Simulation summary

Crystal	Case	Functional	Remark	Electron barrier (interface that the polarization points away from) [eV]	Electron barrier (interface that the polarization points toward) [eV]	Hole barrier (interface that the polarization points away from) [eV]	Hole barrier (interface that the polarization points toward) [eV]
tetragonal P4mm BaTiO<sub>3</sub>(001) ferroelectric capacitor with Ir(001) electrodes under short-circuit boundary conditions	16 cation planes thick, ending in TiO2 below and BaO above, fcc Ir strained to fit the film, abrupt single-domain model, polarized toward the top interface	TASK on r2SCAN+rVV10 geometries	the same calculation in HSE06 missed its lab check	0.59	1.18	2.04	1.45